SbTaCl<sub>8</sub> [Cmmm], at 1 GPa; PBE+D3(BJ); directionally averaged hole effective mass (harmonic mean) 0.804 m0
ScInN<sub>2</sub> [R-3m]; DFT-PBE; directionally averaged hole effective mass (harmonic mean) 0.427 m0